Computed values

formula	system	method	remark	result
Al dangling bond (backed by three N) with added OH near the interface of Si3N4 on the polar faces of Al0.25Ga0.75N	interface 1: metal-face Al0.25Ga0.75N(0001)/Si3N4, 0.7 Å into Al0.25Ga0.75N	r²SCAN	one site in one model; the site was built around H, so may be tight; a lower structure may be missing; its depth differs with its charge; not checked against measurements	reaction energy for passivation exchanging atoms with gas-phase O2 and H2, Fermi level at mid-gap of Al0.25Ga0.75N, exothermic negative -4.01 eV; ΔE_pass for H2O → 1/2 H2 passivation (exothermic < 0), EF at midgap of Al0.25Ga0.75N -1.53 eV
Ge_3≡Ge• with added OH near the interface of GeO2 on Ge(001)	z = 1.4 Å into Ge, with z = 0 at interface 2	HSE06	one site in one model; the site was built around H, so may be tight; a lower structure may be missing; the passivant also bonds to other atoms; its depth differs with its charge; not checked against measurements	ΔE_pass vs. O2 and H2 molecules, Fermi level at the Ge midgap (exothermic < 0) -2.58 eV; defect passivation energy with H2O as the reactant and 1/2 H2 as the byproduct (Fermi energy at the center of the germanium bandgap, negative if exothermic) 0.03 eV